(110)-oriented SnTa₈ surface (#139), 6.9 Å thick film by HSE12s => calculated band gap 0.00 eV
Y2Ni4AuAs3 (P-4m2), neutral Ni vacancy (site 2 of 3), 30-atom cell, from the pure elements by r²SCAN+rVV10 => formation energy 0.60 eV
Cs2OsO2F4 (I4/mmm), N substituting for O, 1 in 8 by GGA-PBEsol => net spin moment of the cell 1 μB
ordered CsCaP₀.₅As₀.₅ (#99), Va_Cs⁰ (next to 4 As, 4 Ca, 4 Cs and 2 P), 48 atoms per supercell, pure elements as reference by r²SCAN-L (remark: doubtful: it includes the strain energy of another functional's geometry) => formation energy 1.90 eV
Ga₂InNb₄Pd₈Tl (#69) by HSE (remark: doubtful: it includes the strain energy of another functional's geometry) => energy of mixing from Nb2Pd4InGa and Nb2Pd4TlGa in the Pmmm structure 1.093 meV/atom
Al₂As₇GaIn₄ (#160), Al_In⁰ (site 4 of 4), 42 atoms/cell by HSEsol => calculated widest gap near the Fermi level 0.711 eV, calculated gap between filled and empty levels 0.711 eV
high-pressure clinoenstatite (magnesium metasilicate) (#15), C_O (4-fold site), 8.33% C doping by HSE => lattice constant a 9.745 Å, lattice constant b 8.911 Å, lattice constant c 5.022 Å, mean distance from the doped site to its nearest neighbour 1.793 Å, change in volume per atom 4.242 %
(001)-oriented BiZr surface (#198), 8.6 Å thick film by LDA => work function 4.28 eV
(112̄0)-oriented ordered Mg₀.₂₅Zn₀.₇₅Rh surface (#166), 4.2 Å thick film by GGA-PBEsol => work function 4.50 eV
Al₃Ti₄ (#65), Va_Al⁰, Al-rich environment, 28 atoms per supercell by LDA (remark: doubtful: it includes the strain energy of another functional's geometry) => formation energy 2.69 eV
Ga2AsSb (Cm), Be substituting for Ga (site 8 of 8), 1 in 24 by GGA-PBEsol => calculated gap between filled and empty levels 0.000 eV
BaZrF₆ (barium hexafluorozirconate) (#67) by HSE => calculated smallest direct gap 8.871 eV
(010)-oriented Ge₂Si₃Sn surface (#8), film thickness: 8.0 Å, termination: H by vdW-DF2 => calculated band gap 1.27 eV
At₃La, Se_At (2-fold site) in a sheet, 1 of 24 replaced by SOGGA (remark: doubtful) => work function 5.41 eV
Al8P7As (Amm2), neutral P vacancy (site 2 of 5), 32-atom cell by r²SCAN (remark: doubtful) => net spin moment of the cell 1 μB
B₄HfIr₃ (#147), Va_Hf⁰, 48 atoms/cell by HISS => density of states within about 0.4 eV of the Fermi level 0.132 states/eV per atom